DFT results

r²SCAN+rVV10 on rescaled r²SCAN geometries predicts that He trapped at a vacancy of Ru in RuSi [Pm-3m] (He next to 8 Si and 6 Ru) (remark: not checked against measurements) has an interstitial He–vacancy binding energy without zero-point correction (positive = attractive) of 4.40 eV and a He–vacancy binding energy (relative to interstitial He, positive for attraction, with r2SCAN ZPE correction) of 4.41 eV.
r²SCAN+rVV10 on rescaled r²SCAN geometries gives He at a vacancy trap on the Al sublattice of cubic RhAl [Pm-3m] (He coordination: 8 Rh + 6 Al) (remark: not checked against measurements) an interstitial He–vacancy binding energy without zero-point correction (positive = attractive) of 3.92 eV and a He–vacancy binding energy (relative to interstitial He, positive for attraction, with r2SCAN ZPE correction) of 3.95 eV.